DFT results

formula  symmetry  case  method  relaxation volume change ΔV_rel on pairing [Å^3]  largest shift in position of any host atom [Å]  Bader charge on C [e]  minimum C-Ru distance [Å]  Bader charge on H [e]  minimum H-Ru distance [Å]
hexagonal ruthenium  P63/mmc, no. 194  C-H pair (interstitial C and interstitial H), pair at 2.74 Å in a cell of 96 lattice sites, bridged by 2 host atoms, 6 Ru in the first shell of C, 6 in that of H  r2SCAN  -0.1  0.11  -0.84  1.99  -0.20  1.91